DFT results

Crystal	Space group	Method	net spin moment [Bohr magnetons per atom]
Ba2TiPoO6	R-3	HSE06	0.00